When In10C21 (P-3) (no spin) is calculated with r²SCAN+rVV10, the ρ is 5.12 g/cc, the atomisation energy per atom is 6.05 eV per atom and the electronic DOS g(EF) is 0.171 per eV per atom.